Computed values

When BaCaGaO₃ScSn [P4/nmm, tetragonal] is calculated with r²SCAN, the ΔHf is -2.4 eV/atom.
When Co₅Ir₂Pd₈ [I4/m, tetragonal] is calculated with r²SCAN, the shear modulus μ is 84 GPa and the Young's modulus (Y) is 221 GPa.
We ran r²SCAN on Ba₂Bi₆O₂₇SrTa₆ [Immm, orthorhombic] (remark: no self-trapped carrier was found) and found that its self-trapping energy EST for electrons is 0.00 eV and its EST (electron localised on a metal or metalloid) is 0.00 eV.
When Cu₃HfO₁₂Ta₃ [P2/c, monoclinic] is calculated with r²SCAN (remark: the magnetic order is undecided), the maximum magnetic moment on an individual atom is 0.50 μB, the net magnetization is 0.11 T, the abs((N_↑ − N_↓)/(N_↑ + N_↓)) at EF is 100 % and the lowest energy among non-FM spin configurations, referenced to FM is 2 meV per magnetic atom.
When a Ni_Cu center in CuHfHgNaO₄ [P2/m, monoclinic] is calculated with the study of a defect (r²SCAN, along one configuration coordinate), the room-temperature linewidth of the acceptor emission band is 0.49 eV and the HR factor of the defect is 9.7.
We ran PBEsol on Cu2Se [P43212] and found that its bulk modulus B0 is 93 GPa.
When LaSiTe₃ [P2₁/c, monoclinic] is calculated with r²SCAN+rVV10, the magnetic moment per atom is 0.0 Bohr magnetons per atom.
When BiO₃Sc [Pnma, orthorhombic] is calculated with r²SCAN, the ΔHf is -2.5 eV/atom.
We ran r²SCAN on the (10-10) surface of NiAs-type PtSn [P63/mmc] and found that its work function is 4.5 eV.
When Au₄N₂Ti₃ [P3̄m1, trigonal] is calculated with PBEsol, the bulk modulus B0 is 191 GPa.
When Hf6Zr7AsN12 [P-6m2] is calculated with r²SCAN, the mass per unit volume is 10.05 g/cc, the ΔE vs. competing phases is 49 meV atom⁻¹, the cohesive energy is 7.19 eV/atom and the density of states at the Fermi energy is 0.15 per eV per atom.
We ran r²SCAN on Cu₃P₄Y₃ [R3̄m, rhombohedral] and found that its mass per unit volume is 5.36 g/cc, its ΔE vs. competing phases is 34 meV atom⁻¹, its cohesive energy is 4.91 eV/atom and its density of states at the Fermi energy is 0.08 per eV per atom.
When Y4Bi3As [P4/nmm] is calculated with r²SCAN, the calculated band gap Eg is 0.0 eV.
We ran r²SCAN+U+rVV10 on Ni6V2W2O17 [R32] and found that its atomic volume is 11 Å³/atom.
We ran PBEsol on an ordered OsSiTe₀.₅Se₀.₅(110) slab [P2₁, monoclinic] (remark: may be polar) and found that its surface formation energy is 1.4 J/m^2.
We ran r²SCAN on GaTa₄Te₈ [R3m, rhombohedral] and found that its ΔHf is -0.4 eV/atom.